First-principles data

Task: estimate the HSE06 with spin-orbit coupling where it matters, averaged at 300 K, over all directions result for ZrTl₄S₄ [P-42₁c, no. 114] (carriers: holes).
Answer: avg. m_h* at the HSE06 level 1.94 m0

Task: estimate the HSE06 with spin-orbit coupling where it matters, averaged at 300 K, over all directions result for Mg9Sb2AsN3 [Cmmm] (carriers: holes).
Answer: avg. m_h* at the HSE06 level 0.37 m0